Calculated properties

* cubic ordered Cd0.5Mg0.5Ga2O4 (space group F-43m), +2% biaxial strain in the (001) plane, other dimensions held: DFT (PBEsol) (remark: doubtful) reciprocal of the direction-averaged inverse hole effective mass 1.011 m0
* LaScB2S6 (space group R-3), on the lattice of LuScB2S6: revTPSS (remark: doubtful: the result may have an error that comes from the set-up or the analysis) reciprocal of the direction-averaged inverse hole effective mass 0.616 m0